First-principles data

PET-OMat-S (machine-learned potential) gives Co2AgGe4 (space group R-3m) an E_form of -0.1 eV atom⁻¹.
r2SCAN+D3(BJ) predicts that YBr3 (space group R-3) has an effective mass of electrons of 1.63 m_e.
hybrid DFT (HSE06) gives PdNiCuSb (space group Pmmm) (remark: without LO-TO splitting) a top zone-centre optical mode of 212 cm^-1.
hybrid DFT (HSE06) gives MoW₅Ir₄Ni₂ (space group Cm) ((001)-plane biaxial strain: -2.4%) a calculated VBM–CBM gap of 0.0 eV.
DFT (r2SCAN) predicts that stannite Cu2CdSiTe4 (space group I-42m) (+2.4% biaxial strain in the (110) plane, other dimensions held) (remark: doubtful) has an effective mass of electrons of 0.08 m_e.
DFT-PBEsol predicts that CaInBr3 (space group Pnma) has an E_form of -1.6 eV atom⁻¹.
DFT (r2SCAN) predicts that Sr₂CdZnO₂Se₂ (space group P3m1) has a mean atomic volume of 22 Å³ per atom.
r2SCAN+D3(BJ) predicts that VPtTe₄ (space group P2/m) has an average V-site bond length (6 nearest neighbors) of 2.734 Å.
hybrid DFT (HSE06) gives Cd₃SnS₃Se (space group P4/mmm) (lattice parameters set to Cd₃ZnS₃Se values) a calculated VBM–CBM gap of 0.0 eV.
DFT (r2SCAN) predicts that B₆PBi₃Sb₂ (space group P3m1) (+2.4% strain applied along the [11̄00] axis) has a mean lateral strain ε_lat of -0.384 %.
DFT (r2SCAN) predicts that Ba₃Hf₂Se₇ (space group I4/mmm) has an E_form of -2.0 eV atom⁻¹.
DFT (r2SCAN) predicts that W₂S₃ (space group P2₁/m) ((001)-plane biaxial strain: +1%) has a lattice parameter along the a axis of 6.189 Å, a lattice parameter b of 3.246 Å, a lattice constant c of 8.636 Å, a ρ_calc of 9.116 g/cm3, an average nearest-neighbor distance of 2.399 Å and a minimum distance from W to its nearest neighbors of 2.341 Å.